ordered Mg0.5Zn0.5TaPt2 in R-3m, #166; PET-OMat-S (machine-learned potential); E_form -0.56 eV atom⁻¹
lanthanum disilicate in Fd-3m, #227; PBEsol; E_form -3.02 eV atom⁻¹